Simulation summary

Nb₄ScZrHf₂ [Cm]; r2SCAN; density of states within about 0.4 eV of the Fermi level: 1.286 states/eV per atom; energy relative to the Cmm2 order with 0% unlike pairs: 2.638 meV/atom
GaFe₁₂Ge₃ [Imm2], AFM stacking of FM (010) layers; SOGGA; density of states within about 0.4 eV of the Fermi level: 1.254 states/eV per atom; largest spin moment on one atom: 1.717 μB
Co₉TiTa₂ [R3m]; revTPSS; density of states within about 0.4 eV of the Fermi level: 1.118 states/eV per atom
Al₂PtSr [P2₁/m], with the lattice vectors of SrFeAl₂; r2SCAN+rVV10; density of states within about 0.4 eV of the Fermi level: 0.443 states/eV per atom
Ru₂PuSi₂ [Fmmm], (001) biaxial strain, ε_∥ = +3.6%, ε_⊥ = 0; r2SCAN (remark: not the ground state); density of states within about 0.4 eV of the Fermi level: 0.683 states/eV per atom; largest spin moment on one atom: 4.986 μB; energy relative to the unstrained cell: 48.92 meV/atom; mean in-plane stress, positive in tension: 12.26 GPa
Pd₆Te₅S [R32]; PBEsol+SOC; density of states within about 0.4 eV of the Fermi level: 0.532 states/eV per atom
Al₂Li₅ [C2/c]; AM05; density of states within about 0.4 eV of the Fermi level: 0.330 states/eV per atom
Ge₅Se₇ [C2/m]; vdW-DF-cx (remark: doubtful); density of states within about 0.4 eV of the Fermi level: 0.284 states/eV per atom
Ga₅AlN₅As [P3m1], under 3 GPa pressure; r2SCAN (remark: doubtful: the k-mesh, or the interpolation on it, may be too coarse); density of states within about 0.4 eV of the Fermi level: 0.082 states/eV per atom
Ge2Pb7C3 [Cm]; r2SCAN+rVV10; density of states within about 0.4 eV of the Fermi level: 0.337 states/eV per atom
Mn₂CaO₅ [Pmmn], with the lattice vectors of CaV₂O₅; PBEsol; density of states within about 0.4 eV of the Fermi level: 0.242 states/eV per atom; spin polarisation near the Fermi level: 62.17 %; largest spin moment on one atom: 2.531 μB
Sb₆SeS₅ [P1], under 2 GPa pressure; HSE06+D3(BJ); density of states within about 0.4 eV of the Fermi level: 0.075 states/eV per atom
Mo2WSi3C6 [P3m1]; PBEsol; density of states within about 0.4 eV of the Fermi level: 0.402 states/eV per atom
HfTi2Zn2Al2 [C2/m], +0.75% biaxial strain in the (001) plane; r2SCAN (remark: doubtful: the average over energy may be far from the value at the Fermi level itself, and can even change the other way); density of states within about 0.4 eV of the Fermi level: 0.697 states/eV per atom
Fe₄NbHf₂Ge₄ [Immm]; PBEsol; density of states within about 0.4 eV of the Fermi level: 0.895 states/eV per atom; spin polarisation near the Fermi level: -27.08 %; largest spin moment on one atom: 1.173 μB
Hg3Mn4S3Te4 [R3m]; r2SCAN; density of states within about 0.4 eV of the Fermi level: 0.063 states/eV per atom; spin polarisation near the Fermi level: 16.92 %; largest spin moment on one atom: 4.525 μB
Fe5BSi2 [I4/mcm]; r2SCAN; density of states within about 0.4 eV of the Fermi level: 0.584 states/eV per atom; spin polarisation near the Fermi level: -59.49 %; shear modulus (Hill average): 107.9 GPa; Young's modulus (Hill average): 272.6 GPa; elastic constant C11: 355.2 GPa; elastic constant C12: 150.5 GPa
Sn₃Ni₁₂Cr [P4/mmm]; PBEsol; density of states within about 0.4 eV of the Fermi level: 0.829 states/eV per atom; spin polarisation near the Fermi level: 27.63 %; largest spin moment on one atom: 1.582 μB
NiCoIr₆ [C2/m], spiral order, spins rotating in 120° steps; LDA; density of states within about 0.4 eV of the Fermi level: 1.189 states/eV per atom; largest spin moment on one atom: 0.029 μB
NbTe₂ [P-6m2], -3% uniaxial deformation along [1-100], cell otherwise fixed; rVV10; density of states within about 0.4 eV of the Fermi level: 0.809 states/eV per atom; energy relative to the unstrained cell: 7.198 meV/atom; uniaxial stress, positive in tension: -3.030 GPa
SnInAu₂ [Pm], Pm-type order, 0% pairs of dissimilar atoms; PBEsol; density of states within about 0.4 eV of the Fermi level: 0.384 states/eV per atom
Rh₃IrMo₈Nb₄ [Cm], (001)-plane biaxial strain: -3%; HSE06; density of states within about 0.4 eV of the Fermi level: 0.706 states/eV per atom; energy relative to the unstrained cell: 50.72 meV/atom; mean in-plane stress, positive in tension: -18.02 GPa
NpLi₃Se₄ [Fmmm]; N12; density of states within about 0.4 eV of the Fermi level: 0.561 states/eV per atom; spin polarisation near the Fermi level: 95.05 %; largest spin moment on one atom: 2.692 μB
NbAs₂ [Pa-3]; LDA; density of states within about 0.4 eV of the Fermi level: 1.314 states/eV per atom